Computed values

compound & case & functional & remark & initial-state contribution to the Zn 1s binding energy shift from the average over Zn atoms in the defect-free film [eV] & initial-state Zn 1s core-level binding energy shift relative to the same atom in the defect-free structure [eV] \\
\hline
amorphous In-Zn oxide (In:Zn = 1:5) & Zn atom (bonded to 4 O; 3.52 Å from the defect) at an O vacancy (charge 0; the missing O was bonded to 1 In and 3 Zn; nearest metals In at 2.1 Å, Zn at 2.2 Å, Zn at 2.5 Å, Zn at 2.7 Å and Zn at 3.1 Å) & r2SCAN & not checked against measurements; a learned potential made the glass; it may ionize in a larger cell; with the core hole its sign may differ & 0.22 & 0.03 \\
amorphous GaZnO_x (Ga/Zn = 1/2) & Zn atom (bonded to 4 O; 3.51 Å from the defect) at an O vacancy holding one H (charge +1; as H on metal; the missing O was bonded to 1 Ga and 3 Zn; nearest metals Zn at 1.8 Å, Zn at 1.9 Å, Zn at 2.8 Å, Ga at 3.0 Å and Zn at 3.2 Å) & r2SCAN & not checked against measurements; a learned potential made the glass; includes a lasting rearrangement of the glass; without the cell's charged background, about 0.2 eV higher per unit of positive charge; with the core hole its sign may differ & -0.06 & -0.09 \\
amorphous Ga-Zn oxide (Ga:Zn = 1:5) & Zn atom (bonded to 4 O; 2.54 Å from the defect) at interstitial H (charge +1; as a hydroxyl; nearest metals Zn at 2.4 Å, Zn at 2.5 Å, Zn at 2.5 Å, Zn at 2.6 Å and Zn at 2.6 Å) & r2SCAN & not checked against measurements; a learned potential made the glass; without the cell's charged background, about 0.2 eV higher per unit of positive charge; with the core hole its sign may differ & -0.18 & -0.03 \\